DFT results

Formula, Space group, System, lab value, Method, Remark, Result
Ti4Fe3Ir, P4/mmm, -, -, r2SCAN, doubtful, volume 13.6 Å^3/atom
LuLa3O, "Pm-3m, No. 221", -, -, TASK, -, density of electronic states g(E) within roughly 0.4 eV on either side of the Fermi level 0.753 states/eV per atom
TiCr2, "Fd-3m, No. 227", -, a = 6.993 Å (C15), r2SCAN, -, a 6.823 angstrom; mass per unit volume 6.351 g/cm3; ⟨dNN⟩ 2.551 angstrom; mean separation ⟨d⟩ between titanium and its 16 closest neighbors 2.860 angstrom
BaPbTi2O6, "P4mm, No. 99", 2 + 2 superlattice, -, PBEsol, -, volume 12.5 Å^3/atom